orthorhombic ordered Mg0.25Cd0.125Hg0.125Zn0.5Te (Amm2) | WC (remark: doubtful: it includes the strain energy of another functional's geometry) | heat of formation -0.44 eV per atom
monoclinic silver gold sulfide AgAuS2 (C2/m) | SevenNet-0 (machine-learned potential) | heat of formation -0.03 eV per atom
monoclinic calcium hafnium zirconium nitride Ca3HfZr2N6 (C2/m) | HSE06 | heat of formation -1.62 eV per atom
tetragonal ordered Hf0.5Zr0.5Ga (I4_1md) | r2SCAN | heat of formation -0.67 eV per atom
monoclinic ScSbSeTe2 (C2/m) | MS1 (remark: doubtful: it includes the strain energy of another functional's geometry) | heat of formation -0.84 eV per atom
orthorhombic BaCaAg2TeSF2 (Imm2) | PBEsol | heat of formation -1.96 eV per atom
Ti2V2Mn (I4/mmm) | LDA (remark: doubtful: it includes the strain energy of another functional's geometry) | heat of formation -0.07 eV per atom
monoclinic tin tantalum vanadium sulfide SnTaVS6 (Cm) | rev-vdW-DF2 | heat of formation -0.87 eV per atom
rhombohedral SrCa2Zn8Ga intermetallic (R-3m) | PBEsol | heat of formation -0.27 eV per atom
orthorhombic scandium palladium oxide Sc3PdO (Cmcm) | PBEsol | heat of formation -1.63 eV per atom
In2Ga2SSe3 (Pm), sheet, 1 layer | rev-vdW-DF2 | heat of formation -0.49 eV per atom
tetragonal Zr4VCN4 (I4mm) | r2SCAN | heat of formation -1.61 eV per atom
monoclinic Ba3AuAg3 intermetallic (C2/m) | HSE06 (remark: doubtful: it includes the strain energy of another functional's geometry) | heat of formation -0.37 eV per atom
cubic MgAg2In intermetallic (Fm-3m) | OFR2 (remark: doubtful: it includes the strain energy of another functional's geometry) | heat of formation -0.15 eV per atom
rhombohedral Pd3Au2In2Sn intermetallic (R3m) | PET-OMAD-S (machine-learned potential) | heat of formation -0.28 eV per atom
hexagonal Zr3PtCu2Al3 intermetallic (P-62m) | r2SCAN+SOC (remark: doubtful: it includes the strain energy of another functional's geometry) | heat of formation -0.72 eV per atom